Calculated properties

DFT-HSE06 gives Ru replacing Zn (RuZn) in zinc monoxide (ZnO) (charge +1, spin 5/2, about C3v symmetry, nucleus: Ru with 4 O at 2.04 to 2.05 Å, part of the defect and with the most spin) (remark: transition-metal guests' couplings missed their lab check; the orbital term is left out, and may be large) a principal value of A(¹⁰¹Ru) closest to zero of 84.4 MHz, an intermediate-magnitude principal value of the ¹⁰¹Ru hyperfine tensor of 84.4 MHz, a principal ¹⁰¹Ru hyperfine coupling constant (largest in magnitude) of 84.4 MHz and a core-polarization part of the isotropic ¹⁰¹Ru hyperfine coupling of 20.0 MHz.